Simulation summary

Y4CdSi3O13 in P63 by r²SCAN → formation energy -3.36 eV per atom